formula, space group, case, theory, remark, result
V₅Mn₄Cu, #123, pressure: 6 GPa, optB86b-vdW, -, mean density of states in a window of roughly ±0.2 eV centred on E_F 0.569 states/eV per atom
Ba₂IrNiZn₆, #166, -, r²SCAN, -, mean density of states in a window of roughly ±0.2 eV centred on E_F 0.284 states/eV per atom
Ni3AgIn4, Im-3m, +1.5% shear strain between [001] and [110], r²SCAN, -, mean density of states in a window of roughly ±0.2 eV centred on E_F 0.363 states/eV per atom; E(ε) − E(0) 0.481 meV per atom; shearing stress (τ) 0.744 GPa
epsilon-Fe2N-type ditungsten carbide, -, +2% isotropic strain within the (11-20) plane, GGA-PBEsol, -, mean density of states in a window of roughly ±0.2 eV centred on E_F 0.597 states/eV per atom; E(ε) − E(0) 18.20 meV per atom; average in-plane stress (tensile positive) 11.57 GPa
ordered Zr₀.₅Ti₀.₅Se₁.₅Te₀.₅, #8, -, LDA, -, mean density of states in a window of roughly ±0.2 eV centred on E_F 0.241 states/eV per atom
SrPdPb₃, #107, -, LDA, doubtful, mean density of states in a window of roughly ±0.2 eV centred on E_F 0.354 states/eV per atom
Fe₄Ni₅, #87, pressure: 10 GPa, GGA-PBEsol, -, mean density of states in a window of roughly ±0.2 eV centred on E_F 1.009 states/eV per atom; spin polarisation near the Fermi level -45.44 %; largest single-site spin moment (m_max) 2.492 μB
ZrTaSnS₆, #8, -1% isotropic strain within the (001) plane, HSE06+D3(BJ), -, mean density of states in a window of roughly ±0.2 eV centred on E_F 0.152 states/eV per atom
Mg₃Ag₂P₂S, #123, pressure: 4 GPa, LAK, -, mean density of states in a window of roughly ±0.2 eV centred on E_F 0.340 states/eV per atom
ordered Cd₀.₆Zn₀.₄Se₀.₆Te₀.₄, #160, pressure: 2 GPa, mBEEF, -, mean density of states in a window of roughly ±0.2 eV centred on E_F 0.225 states/eV per atom
RuCo₂Si₄, #166, -, GGA-PBEsol, -, mean density of states in a window of roughly ±0.2 eV centred on E_F 0.488 states/eV per atom
AgCu₃, #129, -, rSCAN, -, mean density of states in a window of roughly ±0.2 eV centred on E_F 0.284 states/eV per atom
NiAs-type niobium monosulfide, -, -, LDA (VWN), -, mean density of states in a window of roughly ±0.2 eV centred on E_F 0.686 states/eV per atom; average v_F 5.065 10⁵ m/s
NaCl-type mercury selenide, -, -, r²SCAN, -, mean density of states in a window of roughly ±0.2 eV centred on E_F 0.513 states/eV per atom; average v_F 5.973 10⁵ m/s
Zr₄RhMn, #97, -, r²SCAN, -, mean density of states in a window of roughly ±0.2 eV centred on E_F 0.990 states/eV per atom
Au6PbBi, Pmm2, -, r²SCAN, -, mean density of states in a window of roughly ±0.2 eV centred on E_F 0.307 states/eV per atom; modulus of rigidity (Hill average) 15.63 GPa; E_VRH 44.38 GPa; ν_VRH 0.420; longitudinal sound speed in the polycrystalline material 2.683 km/s; polycrystalline shear wave velocity 0.998 km/s
PbZn₂SnSe₄, #47, -, LDA, -, mean density of states in a window of roughly ±0.2 eV centred on E_F 0.228 states/eV per atom
HfSTe, #156, -, LDA, -, mean density of states in a window of roughly ±0.2 eV centred on E_F 0.233 states/eV per atom
HfTa2S2Se4, P3m1, "+4.5% biaxial strain in the (0001) plane, other dimensions held", rev-vdW-DF2, -, mean density of states in a window of roughly ±0.2 eV centred on E_F 0.706 states/eV per atom; E(ε) − E(0) 52.55 meV per atom; average in-plane stress (tensile positive) 7.683 GPa
Ti₃SeTe₅, #156, -, rev-vdW-DF2, -, mean density of states in a window of roughly ±0.2 eV centred on E_F 0.490 states/eV per atom
In2Pb7, P-31m, -, GGA-PBEsol, doubtful, mean density of states in a window of roughly ±0.2 eV centred on E_F 0.419 states/eV per atom
Ir3Pt5, P4/mmm, -, GGA-PBEsol, doubtful, mean density of states in a window of roughly ±0.2 eV centred on E_F 1.593 states/eV per atom
AuAl8, I4/mmm, -0.75% biaxial strain in the (100) plane, r2SCAN-L, -, mean density of states in a window of roughly ±0.2 eV centred on E_F 0.326 states/eV per atom
ordered InP₀.₂₅Sb₀.₇₅, #160, uniaxially strained by -2.25% along [0001], r²SCAN, -, mean density of states in a window of roughly ±0.2 eV centred on E_F 0.041 states/eV per atom; E(ε) − E(0) 4.152 meV per atom; uniaxial normal stress (compression negative) -1.780 GPa
MnFe2Co, I4/mmm, -, HISS, doubtful: it relaxed to a cell whose proportions differ from the given one's by over 8%, mean density of states in a window of roughly ±0.2 eV centred on E_F 0.312 states/eV per atom; spin polarisation near the Fermi level -28.94 %; largest single-site spin moment (m_max) 4.102 μB
PtTaCl₆, #12, -, LDA, -, mean density of states in a window of roughly ±0.2 eV centred on E_F 0.400 states/eV per atom
Zr₂Mn, #139, -, LDA, -, mean density of states in a window of roughly ±0.2 eV centred on E_F 1.211 states/eV per atom; average v_F 2.642 10⁵ m/s
Y2IrCo3, R-3m, -, r²SCAN, -, mean density of states in a window of roughly ±0.2 eV centred on E_F 0.671 states/eV per atom; spin polarisation near the Fermi level -67.70 %; largest single-site spin moment (m_max) 1.717 μB
Pt2Cu3Ga2, R3m, on the lattice of Pt2Cu3Al2, SOGGA11, -, mean density of states in a window of roughly ±0.2 eV centred on E_F 0.402 states/eV per atom
Fe₃Co₄Sn₂, #164, -, EV93, -, mean density of states in a window of roughly ±0.2 eV centred on E_F 0.583 states/eV per atom; spin polarisation near the Fermi level -38.54 %; largest single-site spin moment (m_max) 2.935 μB
MgAl2N, P63/mmc, -, MVS, doubtful, mean density of states in a window of roughly ±0.2 eV centred on E_F 0.192 states/eV per atom
CaPdCuGa₂, #119, pressure: 7.5 GPa, vdW-DF-C09, -, mean density of states in a window of roughly ±0.2 eV centred on E_F 0.494 states/eV per atom